Calculated properties

α-quartz SiO2 in P3221, Ga on Si's site next to N on O's site, charge +1, spin 1/2, about C1 symmetry, nucleus: O with 2 Si at 1.59 to 1.63 Å, 2.72 Å from the atom with the most spin by DD-PBE0 on HSE06 geometries → ¹⁷O hyperfine coupling (Axx + Ayy + Azz)/3 -6.46 MHz, ¹⁷O axial hyperfine parameter b with A∥ = a + 2b -3.72 MHz, CQ(¹⁷O) -5.47 MHz, spin density integrated over the atom's Voronoi cell 0.018 electrons
elementary step *Ir(CH3C(O)CC(CH3)O)(acac) → *Ir(acac) + *CH3C(O)CC(CH3)O over Ir(111), acac: acetylacetonate by rev-vdW-DF2 (remark: this method puts whole depositions too far uphill) → ΔE_rxn (species adsorbed separately) 0.24 eV
HF2⁻-induced splitting of Si(OSiH3)2Cl-OSiH3 (SiO2 model cluster) at its Si–O bond under aqueous conditions, associative pathway, 3 additional explicit waters, etchant concentration 1 mol/L by ωB97M-V/SMD//B3LYP-D4 (remark: this method missed its lab check) → electronic energy of the product complex relative to the isolated reactants -87.1 kJ mol⁻¹
SiI4 on the bare (101) surface of anatase TiO2, 0.86 intact molecules per nm² by r2SCAN+rVV10 (remark: at best metastable, as a reacted form is lower in r2SCAN+rVV10) → shortest bond length between an I atom of the adsorbate and an Ti atom of the surface 2.83 angstrom, shortest bond length between an Si atom of the adsorbate and an O atom of the surface 1.70 angstrom, largest change in iodine-silicon bond length on adsorption 0.238 angstrom
Ga–Os pair (neutral atoms, isolated), classical trajectories on the repulsive branch of the lowest potential curve found, Os impinging on stationary Ga, laboratory impact energy by scalar-relativistic r2SCAN (remark: not checked against measurements) → nuclear stopping cross section at 373 eV 659 eV Å², nuclear stopping cross section at 1119 eV 1270 eV Å², nuclear stopping cross section at 3728 eV 2420 eV Å², nuclear stopping cross section at 11185 eV 4110 eV Å²
B2 RuAl in Pm-3m, Sb on Ru's site by PBEsol (remark: not checked against measurements) → triply degenerate eigenvalue of the elastic dipole tensor (> 0 for dilatation of the crystal) 12.4 eV
clean (110) facet of W, HfI4 adsorbed on a full inhibitor layer of 3-hexyne (bound by hexyne → C6H9* + ½ H2; 3.4 per nm²), supercell area of 1.48 nm² by transition-state theory on r2SCAN+rVV10 (remark: not checked against measurements; with estimated vibrations) → log10 of the first-order rate constant for molecular desorption in s⁻¹ at 150 °C 11.9
gaseous MoO(OMe)2, name: dimethoxooxomolybdenum by r2SCAN-D4//ωB97X-D3(BJ) (remark: a ground state's spin is unsure) → electronic energy of the triplet state with respect to the singlet state -0.09 eV